Computed values

Calculations on monoclinic MgB12C2 [C2/c] (at 600 kelvin) with DFT (r2SCAN) yield a median mean free path Λ of thermal energy carriers of 27 nm, a median vg (heat carriers) of 7.6 km/s and a κ-weighted median phonon relaxation time of 3.6 ps. Calculations on tetragonal Ag2MgSnS4 [I-4] (at 300 kelvin) with DFT (r2SCAN) yield a median mean free path Λ of thermal energy carriers of 17 nm, a median vg (heat carriers) of 1.6 km/s and a κ-weighted median phonon relaxation time of 10 ps. With r2SCAN+rVV10, we obtain for tetragonal AuInTe2 [I-42m] (at 300 kelvin) a median mean free path Λ of thermal energy carriers of 25 nm, a median vg (heat carriers) of 1.4 km/s and a κ-weighted median phonon relaxation time of 18 ps. With DFT (r2SCAN), we obtain for orthorhombic Nd2TiO5 [Pnma] (at 300 kelvin) a median mean free path Λ of thermal energy carriers of 60 nm, a median vg (heat carriers) of 3.0 km/s and a κ-weighted median phonon relaxation time of 17 ps. Calculations on tetragonal BaGaAlSe4 [P4/nbm] (at 600 kelvin) with r2SCAN+rVV10 yield a median mean free path Λ of thermal energy carriers of 10 nm, a median vg (heat carriers) of 1.8 km/s and a κ-weighted median phonon relaxation time of 5.8 ps. With DFT (r2SCAN), we obtain for tetragonal MgPtTeO6 [P42nm] (at 600 kelvin) a median mean free path Λ of thermal energy carriers of 49 nm, a median vg (heat carriers) of 3.6 km/s and a κ-weighted median phonon relaxation time of 11 ps. With DFT (r2SCAN), we obtain for monoclinic EuSbO4 [P21/c] (at 300 kelvin) a median mean free path Λ of thermal energy carriers of 49 nm, a median vg (heat carriers) of 2.9 km/s and a κ-weighted median phonon relaxation time of 14 ps. With r2SCAN+rVV10, we obtain for orthorhombic Ba2ZnHfS5 [Cmc21] (at 300 kelvin) a median mean free path Λ of thermal energy carriers of 26 nm, a median vg (heat carriers) of 2.0 km/s and a κ-weighted median phonon relaxation time of 12 ps. With r2SCAN+rVV10, we obtain for tetragonal CaLa2Se4 [I-42d] (at 600 kelvin) a median mean free path Λ of thermal energy carriers of 7.0 nm, a median vg (heat carriers) of 2.1 km/s and a κ-weighted median phonon relaxation time of 2.5 ps. With r2SCAN+rVV10, we obtain for monoclinic BiSe2 [C2/m] (at 300 kelvin) a median mean free path Λ of thermal energy carriers of 23 nm, a median vg (heat carriers) of 1.5 km/s and a κ-weighted median phonon relaxation time of 14 ps. With DFT (r2SCAN), we obtain for B6O [R-3m] (at 600 K) a median mean free path Λ of thermal energy carriers of 140 nm, a median vg (heat carriers) of 8.2 km/s and a κ-weighted median phonon relaxation time of 14 ps. Calculations on CaCu2O4 [I41/a] (at 300 K) with DFT (r2SCAN) yield a median mean free path Λ of thermal energy carriers of 60 nm, a median vg (heat carriers) of 3.6 km/s and a κ-weighted median phonon relaxation time of 16 ps.